Computed values

Calculations on LiSr2CuO4 (space group P4/mmm) with HSE06 yield a formation energy of -1.97 eV per atom.
With MS1, we obtain for PuIn2 (space group Cmmm) (remark: not the ground state; doubtful: it includes the strain energy of another functional's geometry) a formation energy of -0.31 eV per atom.
Calculations on TiMn2Mg (space group P4/mmm) with WC (remark: doubtful) yield a formation energy of 0.16 eV per atom.
Calculations on CaAgAuGeS4 (space group C2) with AM05 (remark: doubtful: it includes the strain energy of another functional's geometry) yield a formation energy of -0.62 eV per atom.
With PBEsol, we obtain for In4Al3As6Sb (space group R3m) a formation energy of -0.24 eV per atom.
Calculations on Co7Ir (space group P4/mmm) with HSE06 (remark: doubtful: the cell isn't fully relaxed) yield a formation energy of -0.24 eV per atom.
With SevenNet-0 (machine-learned potential), we obtain for BaSb3 (space group P21/c) a formation energy of -0.56 eV per atom.
With r²SCAN, we obtain for Mg2Zn3Se2O3 (space group P1) a formation energy of -1.60 eV per atom.
In the lab, Ba3N2 (phase not stated) shows a formation enthalpy of -363 kJ/mol (298 K). Calculations on Ba3N2 (tribarium dinitride) (space group P-3m1) with PBEsol yield a formation energy of -0.49 eV per atom.
Calculations on In2Al3As3Sb2 (space group Imm2) with r²SCAN yield a formation energy of -0.38 eV per atom.
With HSE06, we obtain for Cu3In2 (space group P-3m1) (remark: doubtful: it includes the strain energy of another functional's geometry) a formation energy of -0.03 eV per atom.
Calculations on FeMnCo2Pt8 (space group P-31m) with r2SCAN+rVV10 yield a formation energy of -0.20 eV per atom.
With SCAN+rVV10, we obtain for ScPt6Ga (space group P4/mmm) a formation energy of -0.87 eV per atom.
With PET-OMat-S (machine-learned potential), we obtain for V2WMo2 (space group R-3m) a formation energy of -0.11 eV per atom.
Calculations on TaMo2Te6 (space group C2/m) with r²SCAN (remark: doubtful: it includes the strain energy of another functional's geometry) yield a formation energy of -0.28 eV per atom.
With GAM, we obtain for BaLaP2O8 (space group P-3m1) a formation energy of -2.50 eV per atom.
With r2SCAN+rVV10, we obtain for Al4N2PSb (space group R3m) a formation energy of -0.67 eV per atom.
With vdW-DF2, we obtain for Ag8Sn (space group I4/mmm) a formation energy of 0.03 eV per atom.
Calculations on MgCu3 (space group Pmmn) with TM (remark: doubtful: it includes the strain energy of another functional's geometry) yield a formation energy of -0.01 eV per atom.
With MACE-MPA-0 (machine-learned potential), we obtain for HfFe4Zn2Ge (space group P4/mmm) a formation energy of -0.01 eV per atom.
Calculations on Pb4HgSeTe4 (space group I4/mmm) with SCAN yield a formation energy of -0.31 eV per atom.
Calculations on IrCoNi2Al4 (space group I4mm) with r2SCAN-L yield a formation energy of -0.69 eV per atom.
With RPA@r2SCAN, we obtain for NbRu2Li (space group Fm-3m) (remark: doubtful: it includes the strain energy of another functional's geometry) a formation energy of -0.06 eV per atom.
With LDA, we obtain for NbMoAuAl5 (space group Pmm2) a formation energy of -0.38 eV per atom.
Calculations on SnGe12Si3 (space group Pm) with SCAN (remark: doubtful: it includes the strain energy of another functional's geometry) yield a formation energy of 0.04 eV per atom.
With HSE06, we obtain for Ga2Si2S7 (space group C2/m) (remark: doubtful: it includes the strain energy of another functional's geometry) a formation energy of -0.45 eV per atom.
With r²SCAN, we obtain for Fe4PdAl5 (space group P4/mmm) (remark: doubtful: it includes the strain energy of another functional's geometry) a formation energy of -0.31 eV per atom.
With MACE-MPA-0 (machine-learned potential), we obtain for RhRu4Ni3 (space group P2/m) a formation energy of 0.15 eV per atom.
Calculations on C6H18I2N2Pd (space group C2/m) with r2SCAN+rVV10 yield a formation energy of -0.29 eV per atom.
With r2SCAN+D3(BJ), we obtain for HfSn4S8Se2 (space group C2/m) a formation energy of -0.77 eV per atom.
With HSE06, we obtain for LaPdPtGe2 (space group F222) (F222 order) (remark: doubtful: it includes the strain energy of another functional's geometry) a formation energy of -1.02 eV per atom.
With PBEsol+D3, we obtain for Bi2Sb2SeTe5 (space group Cm) (remark: doubtful: it includes the strain energy of another functional's geometry) a formation energy of -0.17 eV per atom.